Calculated properties

Crystal, Symmetry, Theory, Result
C₁₄H₁₀CuN₆O₄, Cc, r2SCAN+rVV10, effective mass of holes at 2° to the c-axis 1.0 m_e; m_h at 2° to the (100) plane normal 26 m_e; hole mass along the b-axis 32 m_e
Y₃ScO, Pm3̄m, r²SCAN, reflectivity at 450 nm 47 %; reflectivity at 550 nm 50 %; reflectivity at 633 nm 49 %; reflectivity at 650 nm 49 %
Ba₂GeSb₂, P2₁/c, r2SCAN+rVV10, m_e* (7° from [001]) 0.25 m_e; m_e* along b 0.91 m_e; m_e* at 7° from the (100) plane normal 1.3 m_e
Fr₂PdF₄, P4/mmm, r²SCAN, Pd 4d orbital occupancy per atom 8.4; occupied Pd 4d band center relative to the valence band maximum -1.27 eV; F 2p orbital occupancy per atom 5.7; occupied F 2p band center relative to the valence band maximum -3.45 eV
SrAg₂SiS₄, I222, r²SCAN, average Bader volume of Ag 20.7 Å3; average Bader volume of Sr 19.6 Å3; average Bader volume of Si 5.6 Å3; average Bader volume of S 27.4 Å3
Ta6CoAs2, P-62m, r²SCAN, As quadrupolar coupling magnitude 1.23 MHz; frequency of the uppermost As NQR line 0.615 MHz
ScMgB₄, P6/mmm, r²SCAN, interband part of Im ε(ω) at a photon energy of 3 eV 6.8; interband part of Im ε(ω) at a photon energy of 5 eV 6.8
Tl₂H₂S, C2/m, r2SCAN+rVV10, energy above the ground-state hull 49 meV/atom; E_coh per atom 2.69 eV atom⁻¹; calculated density 5.56 g cm⁻³; spin-orbit-corrected formation energy per atom -0.160 eV atom⁻¹
CoRuGaSi, F4̄3m, r²SCAN, net magnetic moment μ 0.00 μB per atom
NaCuC₂, P4/mmm, HSE, calculated VBM–CBM gap 1.98 eV
2H-tantalum(IV) sulfide, -, HSE, calculated E_g (direct) 0.47 eV
La₂Au₃Ga, Pmm2, r²SCAN, 5d-projected local density of states at the Fermi level per eV per lanthanum atom 0.82; 4f-projected local density of states at the Fermi level per eV per lanthanum atom 0.12; 5d-projected local density of states at the Fermi level per eV per gold atom 0.056; 4s-projected local density of states at the Fermi level per eV per gallium atom 0.049; 4p-projected local density of states at the Fermi level per eV per gallium atom 0.58